Crystal  Space group  System  Functional  Closest S···O contact distance among O atoms adjacent to S or to its site before relaxation [Å]  Longitudinal spring constant between sulfur and its nearest oxygen atom among the neighbors of its relaxed and initial positions [eV/Å²]  S–O distance for the 2nd nearest O atom among the neighbors of S and of its initial site [Å]  S–O bond-stretching force constant k (2nd closest O among the neighbours of S and of its original site) [eV/Å²]
monoclinic HfO$_{2}$  No. 14  S atom occupying an O lattice site (S$_{\mathrm{O}}$), threefold O site, neutral, S relaxed off the site  PBEsol  2.68  4.0  2.84  2.8